{"compound": "hexagonal GaAl5", "space_group": "P-6m2", "system": "(11-20) slab, thickness t = 8.5 Å", "method": "HISS+SOC", "remark": "doubtful", "density of states within about 0.2 eV of the Fermi level [states/eV per atom]": 0.281}
{"compound": "Fe3Ga", "system": "film, in (10-10) orientation,, around 13 angstroms thick, outermost iron swapped out for cobalt", "method": "HSEsol", "density of states within about 0.2 eV of the Fermi level [states/eV per atom]": 0.355, "spin polarisation near the Fermi level [%]": -30.44, "largest spin moment on one atom [μB]": 2.968}
{"compound": "tetragonal PtCu4", "space_group": "I4/m", "system": "(001) slab, thickness t = 3.7 Å", "method": "r²SCAN", "density of states within about 0.2 eV of the Fermi level [states/eV per atom]": 0.332}
{"compound": "Ti4In3", "system": "film, in (0001) orientation,, ~12 Å slab cut parallel to {0001} of the hexagonal parent structure, with Zn occupying the outermost In sites", "method": "HISS", "density of states within about 0.2 eV of the Fermi level [states/eV per atom]": 0.497}